## TiPdGe in F-43m
rSCAN results
calculated band-gap energy: 0.8 eV

## hexagonal NaCdAs in P-6m2, #187
r2SCAN meta-GGA results
enthalpy of formation: -0.4 eV per atom

## orthorhombic TaPt in Cmcm, #63
PET-OMat-S (machine-learned potential) results
average volume per atom: 17 Å3/atom

## MgZn3F8 in Immm
DFT (PBEsol) results
enthalpy of formation: -2.6 eV per atom

## tetragonal Ru2Pd4NiPtGe4 in I-42m, #121
HSE06 hybrid DFT results
enthalpy of formation: -0.4 eV per atom

## rhombohedral V6Mo in R-3, #148
BEEF-vdW results
average volume per atom: 14 Å3/atom

## monoclinic ordered CaTiSn0.5Si0.5O5 in C2, #5, (010) biaxial strain, ε = +0.75%
DFT (PBEsol) results
lowest q = 0 optical phonon frequency ν_opt (minus sign if imaginary): -145.6 cm-1

## trigonal Ca2MgS3 in P-3m1, #164
HSE06 hybrid DFT results
calculated smallest direct gap: 4.428 eV